rock-salt cadmium(II) telluride (Fm-3m) by DFT (PBEsol) => shear sound speed (polycrystalline) 1.720 km s⁻¹, θD^el 191.2 K [observed: CdTe (F-43m): Debye temperature = 160 K (calorimetric, limit T to 0 K); CdTe (zincblende, F-43m): transverse speed of sound = 1.7 km/s (300 K)]
tetragonal PtAu (P4/mmm) by DFT (PBEsol) => electron-phonon resistivity at 300 K 5.4 μΩ·cm [observed: Au0.5Pt0.5 (alloy): resistivity = 43.5 μΩ cm (quenched single-phase solid solution, approximate maximum near 50% Au)]